According to HISS, Mn on the Ti site (Mn_{Ti}) in D022 titanium trialuminide (1 in 9) (remark: doubtful) has a net spin magnetic moment per cell of 4.644 μ_B.
At the DD-r2SCANH level, a neutral vacancy on the In sublattice (V_{In}) (site 3 of 3) in Al4In3P6As (space group Cm) (42-atom cell) (remark: doubtful) shows a net spin magnetic moment per cell of 3 μ_B.
At the r2SCAN+rVV10 level, a neutral vacancy on the vanadium sublattice (v_{V}) in nickel metavanadate (space group C2/c) (36-atom cell) shows a net spin magnetic moment per cell of 11 μ_B and a maximum local spin moment of 1.929 μ_B.
At the DFT (LDA) level, Mn on the Fe site (Mn_{Fe}) in FeRbS2 (space group Immm) (1 in 8) shows a net spin magnetic moment per cell of 1 μ_B and a maximum local spin moment of 3.049 μ_B.
At the r2SCAN+rVV10 level, Al on the Cd site (Al_{Cd}) (next to 3 S and 1 Se) in Cd3Mg3S2Se4 (space group P3m1) (1 in 12) (remark: doubtful: the moment doesn't fit the electron count, so bands are partly filled on this k-mesh) shows a net spin magnetic moment per cell of 0.778 μ_B and a maximum local spin moment of 0.046 μ_B.
At the r2SCAN+rVV10 level, a neutral vacancy on the O sublattice (V_{O}) in FeLaBa2O6 (space group Fm-3m) (30-atom cell) (remark: not the ground state) shows a net spin magnetic moment per cell of 9 μ_B and a maximum local spin moment of 3.112 μ_B.
At the PBEsol+U level, a neutral Sn interstitial (Sn_{i}) in SnVBaF6 (space group P1) (27-atom cell) shows a net spin magnetic moment per cell of 9.001 μ_B and a maximum local spin moment of 2.596 μ_B.
At the r2SCAN+D3(BJ)-ATM level, Ge on the N site (Ge_{N}) (5-fold site) in K2BC3N3 (space group Fdd2) (1 in 12) shows a net spin magnetic moment per cell of 1 μ_B and a maximum local spin moment of 0.094 μ_B.
At the DFT (PBEsol) level, Ca on the Nb site (Ca_{Nb}) in niobium(V) oxide (space group C2/m) (1 in 8) shows a net spin magnetic moment per cell of 1 μ_B and a maximum local spin moment of 0.485 μ_B.
At the DFT (PBEsol) level, Zr on the In site (Zr_{In}) in gadolinium indate (space group P6_3cm) (1 in 6) (remark: doubtful) shows a net spin magnetic moment per cell of 41.62 μ_B and a maximum local spin moment of 6.865 μ_B.
According to OFR2, Bi substituting for Ti (3-fold site) in Ti2Mo2S7Te (space group P3m1) (1 in 8) (remark: doubtful) has a net spin magnetic moment per cell of 1.176 μ_B.
At the vdW-DF2 level, a neutral S-on-Cl antisite (S_{Cl}) in chromium sulfide chloride (space group Pmmn) (24-atom cell) shows a net spin magnetic moment per cell of 23 μ_B and a maximum local spin moment of 2.877 μ_B.
According to LDA+U, Cu on the Mg site (Cu_{Mg}) (site 2 of 2) in Zn5Mg3O8 (space group Fmm2) (1 in 6) has a net spin magnetic moment per cell of 1 μ_B and a maximum local spin moment of 0.630 μ_B.
According to DFT (r2SCAN), a neutral vacancy on the F sublattice (V_{F}) (next to 1 Cs and 5 Rb) in Rb4CsF5 (space group C2/m) (30-atom cell) has a net spin magnetic moment per cell of 1 μ_B and a maximum local spin moment of 0.026 μ_B.
At the PBEsol+SOC level, Ir substituting for Ni in O1-NiO2 (space group P-3m1) (1 in 9) (remark: doubtful) shows a net spin magnetic moment per cell of 0.066 μ_B and a maximum local spin moment of 0.014 μ_B.
At the DFT (LDA) level, a neutral vacancy on the As sublattice (V_{As}) (site 1 of 4) in AlGa7P4As4 (space group R3m) (48-atom cell) (remark: doubtful) shows a net spin magnetic moment per cell of 0.479 μ_B and a maximum local spin moment of 0.042 μ_B.